Computed values

We ran LDA on the (111) face of ordered Ca$_{0.75}$Sr$_{0.25}$ in Pm-3m, #221 (12.9 Å slab) and found that its E$_{surf}$ is 0.6 J m-2.

We ran r2SCAN on V$_\text{Sc}^{0}$ (site 2 of 3) in AlSc$_{5}$N$_{6}$ in P2/m, #10 (relative to the pure elements, supercell of 24 atoms) and found that its E$_{form}$ is 10.3 eV.

When the (001) face of silver (Ag) in Fm-3m, #225 (12.2 Å slab) is calculated with PBE, the DOS near E$_{F}$ (about ±0.2 eV) is 0.273 states/eV per atom.

We ran LDA on the (110) face of InSc$_{2}$N$_{3}$ in I4/mmm, #139 (4.5 Å slab) and found that its E$_{vac}$ − E$_{CBM}$ is 3.2 eV.

We ran PBE on H$_\text{i}^{0}$ in B1 barium selenide (32-atom simulation cell) and found that its total spin moment per cell is 1 μB and its largest atomic spin magnetic moment is 0.181 μB.

We ran PBE on Sn$_{2}$ZrGeO$_{8}$ in I-4, #82 and found that its calculated band gap is 2.1 eV.

When hexagonal close-packed yttrium is calculated with PBEsol, the ρλ product along [001] is 6.149 10⁻¹⁶ Ω m².

When the (0001) face of alpha-quartz silica (5.5 Å slab) is calculated with r2SCAN, the mean nearest-neighbour (NN) spacing is 1.567 Å, the z$_{max}$ − z$_{min}$ of the slab's atomic positions is 4.513 Å and the closest atom–atom distance is 1.514 Å.